Simulation summary

| compound | symmetry | theory | result |
|---|---|---|---|
| Rb2TlTaO4 | I-4 | r²SCAN | electron density of states mass 1.7 m_e; effective density of conduction states at 300 K 5.4e+19 per cm³; distance to the next conduction band 2.08 eV; hole mass 7.2 m_e; hole density of states mass 15 m_e; effective density of valence states at 300 K 1.4e+21 per cm³ |
| monoclinic YCe2Cs3Se6 | C2/m | r²SCAN+rVV10 | electron density of states mass 1.6 m_e; effective density of conduction states at 300 K 5e+19 per cm³; distance to the next conduction band of its spin 0.08 eV; hole density of states mass 31 m_e; effective density of valence states at 300 K 4.3e+21 per cm³; distance to the next valence band of its spin 1.51 eV |
| rhombohedral GaZn3TlO6 | R3m | r²SCAN | electron density of states mass 0.21 m_e; effective density of conduction states at 300 K 2.4e+18 per cm³; distance to the next conduction band 1.66 eV; hole mass 2.6 m_e; hole density of states mass 4.5 m_e; effective density of valence states at 300 K 2.4e+20 per cm³ |
| tetragonal InAgGeSe4 | I-4 | r²SCAN+rVV10 | electron density of states mass 0.15 m_e; effective density of conduction states at 300 K 1.5e+18 per cm³; distance to the next conduction band 1.31 eV; hole mass 0.98 m_e; hole density of states mass 3.4 m_e; effective density of valence states at 300 K 1.6e+20 per cm³ |
| Mn9Al2Si8O24(OH)8 | P-1 | r²SCAN+U | electron density of states mass 0.36 m_e; effective density of conduction states at 300 K 5.4e+18 per cm³; distance to the next conduction band of its spin 1.17 eV; distance to the conduction bottom of the other spin 0.03 eV; hole mass 37 m_e; hole density of states mass 8.5 m_e |
| trigonal Eu2SeBr2 | P-3m1 | r²SCAN+rVV10 | electron density of states mass 0.75 m_e; effective density of conduction states at 300 K 1.6e+19 per cm³; distance to the next conduction band of its spin 1.89 eV; distance to the conduction bottom of the other spin 0.50 eV; hole mass 7.6 m_e; hole density of states mass 7.7 m_e |
| triclinic (C6H10N2)(ClO4)2 | P-1 | r²SCAN+rVV10 | electron density of states mass 7.3 m_e; effective density of conduction states at 300 K 4.9e+20 per cm³; distance to the next conduction band 0.24 eV; hole mass 3.9 m_e; hole density of states mass 5.8 m_e; effective density of valence states at 300 K 3.5e+20 per cm³ |
| triclinic C5H6N4 | P-1 | r²SCAN+rVV10 | electron density of states mass 3.0 m_e; effective density of conduction states at 300 K 1.3e+20 per cm³; distance to the next conduction band 0.07 eV; hole mass 7.4 m_e; hole density of states mass 10 m_e; effective density of valence states at 300 K 8.1e+20 per cm³ |
| orthorhombic PdSr3As2 | Pnma | r²SCAN+rVV10 | electron density of states mass 0.57 m_e; effective density of conduction states at 300 K 1.1e+19 per cm³; distance to the next conduction band 0.00 eV; hole mass 0.48 m_e; hole density of states mass 1.8 m_e; effective density of valence states at 300 K 5.9e+19 per cm³ |
| CsTl2F7 | Cmmm | r²SCAN | electron density of states mass 0.43 m_e; effective density of conduction states at 300 K 7e+18 per cm³; distance to the next conduction band 2.44 eV; hole mass 6.4 m_e; hole density of states mass 15 m_e; effective density of valence states at 300 K 1.4e+21 per cm³ |
| K2ScPuTe4 | P2/m | r²SCAN+rVV10 | electron density of states mass 8.6 m_e; effective density of conduction states at 300 K 6.3e+20 per cm³; distance to the next conduction band of its spin 0.00 eV; hole mass 0.78 m_e; hole density of states mass 0.96 m_e; effective density of valence states at 300 K 2.4e+19 per cm³ |
| monoclinic Pu2CeCs3Te6 | C2/m | r²SCAN+rVV10 | electron density of states mass 12 m_e; effective density of conduction states at 300 K 1e+21 per cm³; distance to the next conduction band of its spin 0.01 eV; distance to the conduction bottom of the other spin 0.95 eV; hole density of states mass 17 m_e; effective density of valence states at 300 K 1.7e+21 per cm³ |
| triclinic C4H8N10O2 | P-1 | r²SCAN+rVV10 | electron density of states mass 5.8 m_e; effective density of conduction states at 300 K 3.5e+20 per cm³; distance to the next conduction band 0.19 eV; hole mass 49 m_e; hole density of states mass 15 m_e; effective density of valence states at 300 K 1.5e+21 per cm³ |
| double perovskite He2CaZrF6 | - | r²SCAN | electron density of states mass 13 m_e; effective density of conduction states at 300 K 1.2e+21 per cm³; distance to the next conduction band 0.00 eV; hole mass 5.6 m_e; hole density of states mass 21 m_e; effective density of valence states at 300 K 2.4e+21 per cm³ |
| hexagonal Ce2N2Se | P6_3/mmc | r²SCAN | electron density of states mass 3.9 m_e; effective density of conduction states at 300 K 1.9e+20 per cm³; distance to the next conduction band 0.00 eV; hole mass 1.4 m_e; hole density of states mass 3.9 m_e; effective density of valence states at 300 K 1.9e+20 per cm³ |
| orthorhombic BaTeSe3 | Pnma | r²SCAN+rVV10 | electron density of states mass 0.84 m_e; effective density of conduction states at 300 K 1.9e+19 per cm³; distance to the next conduction band 0.11 eV; hole mass 0.95 m_e; hole density of states mass 4.1 m_e; effective density of valence states at 300 K 2.1e+20 per cm³ |